DFT results

DFT-LDA run on Sc2Se3 (scandium(III) selenide) (C2/m) finished: polycrystalline shear wave velocity = 2.555 km/s, θ_D^el = 299.5 K
DFT (PBEsol) run on ordered AgCd0.5Zn1.5AlS4 (P1) finished: polycrystalline shear wave velocity = 2.449 km/s, θ_D^el = 298.8 K
DFT (PBEsol) run on Cd2InKSe2Te2 (Fmm2) finished: polycrystalline shear wave velocity = 1.313 km/s, θ_D^el = 136.9 K
DFT (PBEsol) run on SrAg2SiS4 (I222) finished: polycrystalline shear wave velocity = 2.071 km/s, θ_D^el = 250.4 K
PET-OMAD-S (machine-learned potential) run on Sc-Ni-Pt compound Sc3Ni2Pt (P-3m1) finished: polycrystalline shear wave velocity = 2.457 km/s, θ_D^el = 325.5 K
MACE-MPA-0 (machine-learned potential) run on Mg-Y-Cu-Ni compound Mg3Y6Cu2Ni (Cmmm) finished: polycrystalline shear wave velocity = 2.317 km/s, θ_D^el = 266.8 K
DFT (PBEsol) run on Cd4HgMgSe5Te (Cm) finished: polycrystalline shear wave velocity = 1.565 km/s, θ_D^el = 171.1 K
optPBE-vdW run on potassium lead bromide K2PbBr4 (C2/m) (remark: doubtful: it relaxed to a cell whose proportions differ from the given one's by over 8%) finished: polycrystalline shear wave velocity = 1.282 km/s, θ_D^el = 129.1 K
PET-OMat-S (machine-learned potential) run on Hf-Ti-Mn-Al compound Hf2TiMnAl3 (P6mm) finished: polycrystalline shear wave velocity = 2.846 km/s, θ_D^el = 367.5 K
optPBE-vdW run on As2CaO6 (C2/m) finished: polycrystalline shear wave velocity = 2.708 km/s, θ_D^el = 362.8 K
HSE06 hybrid DFT run on CdCu2GeS2Se2 (Fmm2) finished: polycrystalline shear wave velocity = 2.301 km/s, θ_D^el = 275.0 K
PET-OMat-S (machine-learned potential) run on Zn8Te7S (P3m1) finished: polycrystalline shear wave velocity = 2.080 km/s, θ_D^el = 226.6 K
SevenNet-0 (machine-learned potential) run on Al3Co2Cu3NiZn3 (Cmm2) finished: polycrystalline shear wave velocity = 2.044 km/s, θ_D^el = 295.9 K
SevenNet-l3i5 (machine-learned potential) run on Hf4Ni4AlGaSb2 (I-4) finished: polycrystalline shear wave velocity = 2.083 km/s, θ_D^el = 264.7 K
PET-OMAD-S (machine-learned potential) run on AgCdCuGeTe4 (I-4) finished: polycrystalline shear wave velocity = 1.645 km/s, θ_D^el = 177.8 K
PET-OMat-S (machine-learned potential) run on In4Ni4Bi3Sb (P-43m) finished: polycrystalline shear wave velocity = 1.772 km/s, θ_D^el = 211.3 K
DFT (PBEsol) run on CdCu2S2SiTe2 (Fmm2) finished: polycrystalline shear wave velocity = 2.119 km/s, θ_D^el = 250.1 K
DFT-LDA run on cadmium antimonide CdSb2 (Pna2_1) finished: polycrystalline shear wave velocity = 1.751 km/s, θ_D^el = 179.7 K
DFT (PBEsol) run on lithium strontium lanthanum selenide LiSr2LaSe4 (P2/m) finished: polycrystalline shear wave velocity = 2.342 km/s, θ_D^el = 256.1 K
PET-MAD-S 1.6 (machine-learned potential) run on Cu2AlGaSTe3 (P1) finished: polycrystalline shear wave velocity = 2.233 km/s, θ_D^el = 254.3 K
HSE06 hybrid DFT run on Sc-Ag-Al-Sn compound ScAgAlSn (Pmmm) finished: polycrystalline shear wave velocity = 2.673 km/s, θ_D^el = 328.8 K
PET-MAD-S 1.6+D3(BJ) (machine-learned potential) run on AgCuGa2Te3S (Cm) finished: polycrystalline shear wave velocity = 1.912 km/s, θ_D^el = 215.3 K
SevenNet-l3i5 (machine-learned potential) run on Ta-Nb-Bi compound Ta4NbBi (Amm2) (remark: doubtful: it relaxed to a cell whose proportions differ from the given one's by over 8%) finished: polycrystalline shear wave velocity = 1.119 km/s, θ_D^el = 141.7 K
PET-OMAD-S (machine-learned potential) run on ordered AgAlSe0.5S1.5 (C2) finished: polycrystalline shear wave velocity = 2.038 km/s, θ_D^el = 246.4 K